Calculated properties

r²SCAN+rVV10 predicts that planar-constrained hexagonal h-Al₀.₇₅Sc₀.₂₅N doped with Si on 6.25% of cation sites and charge-balanced by 2.08% cation vacancies (in-plane cell vectors of the wurtzite phase's (0001) plane scaled by +1% biaxial strain, one special quasi-random Al₃₂Sc₁₂Si₃N₄₈ cell) (remark: not checked against measurements) has a cell length a of 3.244 Å and a c lattice parameter of 4.442 Å.
r²SCAN molecular dynamics gives the recoil ejection of Cl from the surface of hydroxylated monoclinic HfO₂(1̄11) (2.3 terminal and 2.3 bridging OH per nm²) with 0.8 HCl per nm² added (6.114 eV primary knock-on atom Cl in the topmost position, 1 Cl–Hf bond to the slab, directed along the normal toward vacuum, 1.31 nm² cell, 0 K, one simulation) a perpendicular kinetic energy E⊥ of Cl at 10.3 fs of 5.42 eV, a perpendicular kinetic energy E⊥ of Cl at 19.3 fs of 4.65 eV, a perpendicular kinetic energy E⊥ of Cl at 29.8 fs of 3.97 eV, a perpendicular kinetic energy E⊥ of Cl at 40.3 fs of 3.48 eV and a perpendicular kinetic energy E⊥ of Cl at 52.3 fs of 3.07 eV.
DLPNO-CCSD(T)/CBS//B3LYP-D4 plus ωB97M-V/SMD solvation with no outer waters and a literature proton hydration energy predicts that [Cd(HSO₄)(H₂O)₅]⁺(aq) = [Cd(SO₄)(H₂O)₅](aq) + H⁺(aq) (ligand, in any protonation state: sulfate) (remark: the same calculation in ωB97M-V/SMD missed its lab check; the method's mean absolute error on like measurements is 4.4 log units) has a pKa value at 25 °C of -0.8.
RPBE//r²SCAN+rVV10 gives the reaction Cl* + H* → HCl(g) (recombinative desorption) at two bonded surface atoms (Ga-Cl and As-H) on otherwise clean 2×2 reconstruction of the GaAs(111)A face (slab model with a 1.66 nm² lateral cell) (remark: not checked against measurements) a reaction energy to the separated products of 0.57 eV, a reaction energy with products still adsorbed of 0.60 eV and a desorption energy of the gaseous product of -0.03 eV.
HSE gives oxygen vacancy near the interface of (110)-oriented GaAs with HfO₂ (0.8 Å into the amorphous HfO2 from interface 1, the upper (110) face of GaAs against HfO2, at a site bonded to 1 Ga + 2 Hf) (remark: one site in one model) a net magnetic moment (spin only) in charge state -2 of 0.00 Bohr magnetons and a shortest distance between neighboring atoms across the vacancy, Ga-Hf, charge state -2 of 2.89 Å.
RPBE + transition-state theory with r²SCAN vibrations gives the W vacancy on Si-terminated C11b WSi2(101) (ideal cut, lowest-energy termination) (remark: the same calculation in r2SCAN missed its lab check on pure metals' adatoms; a lower path may exist; a lower form of the defect may exist; may depend on the cell's size; may not be converged with the cell's size; uses lower magnetic states in which it wasn't relaxed; this ideal face wouldn't be stable in equilibrium) a lg D_defect (D in cm²/s, 300 °C, along [010]) of -24.6, a log10 of the surface mass-transport diffusivity δD (cm³/s) at 100 °C along [010], stoichiometric crystal of -58.8, a log10 of the surface mass-transport diffusivity δD (cm³/s) at 300 °C along [010], stoichiometric crystal of -40.8 and a log10 of the surface mass-transport diffusivity δD (cm³/s) at 400 °C along [010], stoichiometric crystal of -35.8.
r²SCAN on HSE06 geometries gives the Zr_Si-Ga_Si associate in quartz (silicon(IV) oxide) (space group No. 154) (charge 0, spin 1/2, about C1 symmetry, nucleus: Ga with 4 O at 1.75 to 1.93 Å, part of the defect, 1.93 Å from the atom with the most spin) (remark: HSE06, which gave the structure, may spread the hole too far; the isotropic part lacks core polarization; in a test radical the isotropic part was over 25% off the all-electron value) an isotropic hyperfine parameter a(⁶⁹Ga) of -76.5 MHz and a b(⁶⁹Ga) (axial hf term, A∥ = a + 2b) of -1.12 MHz.
HISS + one-dimensional multiphonon theory with HSE06 coupling gives Alᵢ in wurtzite aluminium nitride (space group No. 186) (total spin moment of 1 μB in the +2 charge state and 0 μB in the +1 charge state) (remark: one charge is never the lowest (negative U); other routes probably dominate; such values missed their lab check badly, and real capture can be far faster) a direct multiphonon electron capture cross-section at 300 K, charge state +2 of 2.3e-17 cm².
rev-vdW-DF2 gives the band of the symmetric Mo-C stretch of C bonded to Mo and O (one mode per cell) at the reacting site after the step Mo(CO)6 → Mo(CO)5* + CO* on Al(111) with no preadsorbed species (computational cell 1.1 nm² in area) (remark: not checked against measurements; the product may have lower forms) an infrared intensity per cell for polarization perpendicular to the surface of 1.9 km/mol.
HSE06 on r²SCAN geometries gives an O atom (bonded to 2 Ga and 1 Zn; 2.92 Å from the defect) at interstitial H (charge -1; as H on metal; nearest metals Ga at 1.5 Å, Zn at 2.0 Å, Ga at 3.0 Å, Ga at 3.3 Å and Ga at 3.3 Å) in a-Ga-Zn-O (cation ratio Ga:Zn = 5:1) (remark: such values missed their lab check; a learned potential made the glass; usually not the lowest form at this charge; includes a lasting rearrangement of the glass) an electric quadrupole coupling constant C_Q of the O-17 nucleus of -5.79 MHz.
LAK ΔSCF on r²SCAN geometries predicts that an In atom (neighbours O at 2.09, 2.09, 2.18, 2.19, 2.27 and 2.55 Å; nearest metal In at 3.28 Å) in a-In-Zn-O (cation ratio In:Zn = 2:1) (quenched sample no. 7, free of defects) (remark: not checked against measurements; a learned potential made the glass) has an In 3d core-level binding energy shift relative to the In average in the defect-free film of -0.07 eV.
PBEsol (partly with r²SCAN force constants) + T-matrix and Boltzmann transport gives Cu_C in zincblende carborundum (defect charge +2, spin moment 1 μB, phonon-electron scattering not included) (remark: the same calculation in r2SCAN missed its lab check on dopants that give free carriers; the defect's scattering is probably a little low; leaves out scattering by the defect's spin or reorientation; may not be converged in the phonon mesh; rough, as its electronic state depends on the k-points; sensitive to a small gap between the defect's levels) a number density of defects degrading the 300 K lattice thermal conductivity by 10% of 1.7e+18 cm⁻³ and a number density of defects degrading the 300 K lattice thermal conductivity by 50% of 2.7e+19 cm⁻³.
harmonic transition-state theory on r²SCAN+rVV10//rev-vdW-DF2 gives the reaction Ir(CH2CHCH2)3* + O* → Ir(CH2CHCH2)2(CH2CHCH)* + OH* on Ir(111) precovered with 7.4 O per nm² (1.61 nm² cell) (remark: the same calculation in rev-vdW-DF2 missed its lab check on clean surfaces' barriers; the barrier may be far too high, as the path may not begin at the reactant's lowest pose; may be too fast, as any rise to the separated fragments isn't counted) a log10 of the forward rate constant in s⁻¹ at 200 °C, per site at unit coverages of 0.1, a log10 of the forward rate constant in s⁻¹ at 300 °C, per site at unit coverages of 2.3 and a log10 of the forward rate constant in s⁻¹ at 400 °C, per site at unit coverages of 3.9.
r²SCAN predicts that the Y_Al-La_Al associate in α-aluminum(III) oxide (space group No. 167) (most favourable atomic arrangement for each defect charge) (remark: not checked against measurements) has a relaxation volume in charge state 0 of 30.6 Å3, a rate of change of formation energy with (001) in-plane biaxial tensile strain at charge 0 of -1048 meV/%, a minimum ∂E_form/∂ε over orientations, uniaxial tension along [100] with lateral relaxation, charge state 0 of -389 meV/% and a dE_f/dε for uniaxial stress ∥ [100] (ε > 0 in tension, q = 0, max. over orientations) of -352 meV/%.
HSE predicts that Na_In in bixbyite diindium trioxide (indium site having 6 oxygen neighbours, mean distance 2.18 Å, excess of spin-up over spin-down worth 1 μB at charge -1 and 0 μB at charge -2) (remark: one charge is never the lowest (negative U); the host also self-traps holes; from an extrapolated curve; such barriers missed their lab check, and real ones can be far lower) has a classical barrier to hole trapping by the defect in charge state -2, from configuration-coordinate curves of 0.04 eV and a Marcus barrier for hole capture in charge state -2 of 0.01 eV.
r²SCAN+rVV10//rev-vdW-DF2 predicts that Zr(CH₃)* → Zr(CH₂)* + H* on the Al-terminated D0₂₃ ZrAl₃(110) surface (remark: the same calculation in rev-vdW-DF2 missed its lab check; the barrier may be too low, as DFT didn't follow the whole path) has an activation energy from the adsorbed reactant of 0.89 eV.